DFT results

With r2SCAN on r2SCAN+rVV10 geometries, we obtain for an N atom (in C4H12NSi; bonded to H, C and Si; accepting an H bond from N) of the adsorbed product of the step N-H* + SiH2(NHtBu)2 → N-SiH2(NHtBu)* + tBuNH2 on β-Si3N4(0001) with 6.0 NH2 and 6.0 NH per nm² (coverage 0.67 per nm²) (remark: the product may have lower forms) a net Bader charge of the nitrogen atom in the ground state of -1.57 e, a Bader atomic charge q(N) in the core-hole final state, hole charge counted of -1.35 e and a gain in QTAIM electron population of the adsorbate due to the core hole (exaggerates the charge transfer) of 0.12.